DFT results

Mn2Nb5 (space group I4/mmm, no. 139) | r2SCAN | volume 17.1 Å³/atom